Computed values

Crystal	Space group	Method	Calculated lowest direct bandgap [eV]
tetragonal ordered Mg0.25Zn0.75Se	#115	SCAN+rVV10	2.082